Computed values

RhIrGa2 (space group Fm-3m); GGA-PBEsol; volume: 13.6 Å³/atom
CaNiC (space group P42/mmc); the learned potential PET-OMATPES, at its own relaxed structure and not DFT's; MLIP-relaxed volume: 15.90 Å³/atom; MLIP formation energy (MLIP-relaxed structures): -0.049 eV atom⁻¹; MLIP energy above competing phases (MLIP-relaxed structures): 177 meV atom⁻¹
Ti3Os (space group Fm-3m); r²SCAN; volume: 15.7 Å³/atom
Ca3In2N4 (space group Pnnm); r²SCAN; high-frequency relative permittivity: 6.67; minimum optical phonon frequency at q = 0: 50 cm⁻¹; ω_max(Γ) with LO–TO splitting: 585 cm⁻¹; average polar-mode frequency ⟨ω⟩: 67 cm⁻¹
LiCuO (space group I4/mmm); r²SCAN; net magnetic moment μ: 0.00 Bohr magnetons per atom
YBi2O4I (space group P4/mmm); r²SCAN+D4; minimum splitting between the top two valence bands near the VBM: 0.10 eV; smallest principal effective mass of holes: 0.55 m_e; effective hole mass mh* along the direction of largest mass: 24.31 m_e; vertical energy spacing from the valence band edge to the next band below: 0.55 eV
Ni3Ga2Al (space group P6/mmm); r²SCAN; calculated electronic band gap: 0.00 eV
K3CuAu2As2 (space group C2/m); r²SCAN+rVV10 with independent particles and HSE06's gap, at long wavelengths; static birefringence Δn (IPA): 0.386; static refractive index in the independent-particle approximation: 2.91
LiV2ReO9 (space group P2); r²SCAN; volume: 14.4 Å³/atom
Ni2SiS3 (space group Imm2); GGA-PBEsol; net magnetic moment μ: 0.00 Bohr magnetons per atom
Sm3(BO3)S3 (space group P-1); r²SCAN+rVV10; formation energy from the elements: -2.91 eV atom⁻¹
MgNiF6 (space group R-3); r²SCAN+U; calculated electronic band gap: 2.48 eV